| formula | space group | case | expt. | functional | result |
|---|---|---|---|---|---|
| NaMnSb | P4/nmm | -0.5% uniaxial strain along [100] | - | r2SCAN+rVV10 | magnetic moment 0.00 μB/atom |
| cadmoselite (cadmium selenide) | - | (10-10)-plane biaxial strain: +0.5% | unstrained CdSe (P63mc): band gap 1.8 eV (295 K) | DFT (PBEsol) | theoretical band gap 0.49 eV |